DFT results

formula	system	method	remark	result
A-type lanthanum(III) oxide	Si–vacancy defect pair (Si(La)–V(O)), ground-state structure at each charge state q	DFT-HSE06	its two charges lie on unlike sites or axes; not checked against measurements	trap level E_t − E_v (2+/+) 4.03 eV; pressure coefficient of the energy separation from the VBM up to the (+2/+1) level -2 meV/GPa; d[E_C − ε(+2/+1)]/dP 8 meV/GPa
Co adatom on freestanding perfect graphene, biaxially stretched by 2%	at the site where it adsorbs	r²SCAN+rVV10	the spin state depends on the k-mesh	atomic moment of cobalt by Hirshfeld analysis 2.71 μ_B; total magnetization 2.77 μ_B
rutile titania	Cu substituting for Ti (Cu(Ti)), charge 0, spin 3/2, about C1 symmetry, nucleus: Cu with 6 O at 1.96 to 1.99 Å, part of the defect and with the most spin	r²SCAN on HSE06 geometries	a lower, rearranged state exists	site spin magnetisation (Voronoi-cell integration) 1.019 electrons
low-density amorphous InGaZnO4 (4.75 g/cm³)	O atom (bonded to 1 In, 1 Ga and 1 Zn; 3.05 Å from the defect) at interstitial H (charge -1; as H on metal; nearest metals Ga at 1.5 Å, Ga at 3.2 Å and In at 4.0 Å)	LAK on r²SCAN geometries	such values missed their lab check; a learned potential made the glass; usually not the lowest form at this charge	¹⁷O QCC (C_Q) 5.56 MHz
gas-phase dissociative electron attachment e⁻ + Al(EtCp) → Al⁻ + EtCp	-	ωB97M-V//ωB97X-D3(BJ)	not checked against measurements	0 K thermochemical threshold energy 3.70 eV
pristine W(110)	reaction Ta(NMe2)5 → Ta(NMe2)4* + NMe2* (Ta(NMe2)5 = pentakis(dimethylamido)tantalum) at a full inhibitor layer of bis(dimethylamino)dimethylsilane (bound by SiMe2(NMe2)2 → SiC4H12N* + C2H6N*; 1.3 per nm²), supercell area 1.48 nm², p_gas = 10 Pa	transition-state theory on r²SCAN+rVV10	not checked against measurements; a product has no bond to the surface, and might desorb; the inhibitors move aside, over an unknown barrier; with estimated vibrations	log10 of the net rate per site in s⁻¹ at 150 °C, ignoring competing reactions -32.8; log10 of the net rate per site in s⁻¹ at 250 °C, ignoring competing reactions -27.7; log10 of the net rate per site in s⁻¹ at 350 °C, ignoring competing reactions -24.3
a free-standing (111) film of 8 cation layers cut from polar orthorhombic (Pca21) Hf0.5Zr0.5O2	polar axis c, Hf and Zr in alternate planes, with 4 × (O replaced by 2 F) on each face per 45 Å² cell	r²SCAN+rVV10	not checked against measurements; includes the effect of the field from its faces' net charge	surface excess stress per side of the slab, parallel to the 7.14 Å cell axis (negative if compressive) -1.06 N/m; excess stress per surface transverse to the 7.14 Å cell edge (positive values tensile) -1.19 N/m; per-face excess shear stress magnitude along the 7.14 Å cell vector 0.06 N/m
β-silicon nitride	Al–H defect pair (Al(Si)–H(i)), charge -1, spin 1/2, about Cs symmetry, nucleus: Al with 4 N at 1.83 to 1.84 Å, part of the defect, 2.59 Å from the atom with the most spin	r²SCAN on HSE06 geometries	this charge is never the stable one; the isotropic part lacks core polarization	isotropic component of the aluminum-27 hyperfine interaction -0.45 MHz; axial hyperfine coupling constant b of ²⁷Al with A∥ = a + 2b 0.52 MHz